| crystal | symmetry | system | experiment | functional | remark | result |
|---|---|---|---|---|---|---|
| BiAsS3 | No. 62 | - | - | r²SCAN | - | density 5.11 g/cm³; energy above competing phases 51 meV/atom; cohesive energy 3.03 eV/atom |
| In5Si | Cmmm | (110) surface | - | r²SCAN | - | surface energy 0.4 J/m2 |
| Pd8Ge | No. 139 | (301) slab | - | the study of adsorption in HSE06+D4 (starting from r2SCAN's structures) | - | adsorption energy of H by HSE06+D4 -0.94 eV; adsorption energy of S by HSE06+D4 -1.90 eV; adsorption energy of H less that of S by HSE06+D4 0.96 eV |
| BaCoO2 | Cmcm | - | - | r²SCAN | - | bulk modulus 81 GPa |
| Cu8Mn7SnO16 | No. 2 | - | - | r2SCAN+U | the magnetic order is undecided | largest atomic moment 3.81 μB; magnetisation 0.15 T; size of the spin polarisation at Fermi level 100 %; lead of parallel spins over the best other order -10 meV per magnetic atom |
| Ba3InCrO6 | No. 167 | - | - | r²SCAN | - | largest atomic moment 2.42 μB; magnetisation 0.00 T; lead of parallel spins over the best other order -8 meV per magnetic atom |
| AgSbSe3 | No. 12 | - | - | r2SCAN+rVV10 | - | volume 27 Å³/atom |
| barium aluminum oxide (BaAl2O4) | No. 14 | - | BaAl2O4 (hexagonal, P63): formation enthalpy -2324.2 kJ/mol (298 K) | r²SCAN | - | formation energy -3.3 eV/atom |
| aluminium antimonate (AlSbO4) | No. 12 | - | - | r²SCAN | - | hole self-trapping energy 1.078 eV; depth of the self-trapped hole's level 2.46 eV |
| Ba8Zn7Tc(CO3)8F16 | P-6 | - | - | PBE0 | - | volume 13 Å³/atom |
| AlB2-type hafnium diboride | No. 191 | spin-restricted | HfB2 (P6/mmm): cohesive energy 494 kcal/mol (derived from formation enthalpy at 298 K); HfB2 (hexagonal, P6/mmm): density 11.2 g/cm³ (theoretical density) | r²SCAN | - | density 11.21 g/cm³; cohesive energy 7.32 eV/atom; states at Fermi level 0.088 per eV per atom |
| RaHfO3 | No. 221 | - | - | HSE | - | calculated least direct gap 5.25 eV; calculated band gap with spin-orbit coupling 5.01 eV |
| GdCu6O8I | No. 225 | - | - | r2SCAN+U | - | bulk modulus 149 GPa |
| lithium tetrachlorogallate (LiGaCl4) | No. 14 | - | - | r²SCAN | - | volume 25 Å³/atom |
| LiAlTiO4 | No. 95 | (211) slab | - | r²SCAN | - | surface energy 1.5 J/m2 |
| CrPSe4 | No. 12 | scheme: MBD-FI, parts: layers | - | HSE06+MBD-FI (on r2SCAN+rVV10's structures) | - | exfoliation energy in HSE06+MBD-FI 14.27 meV/Å² |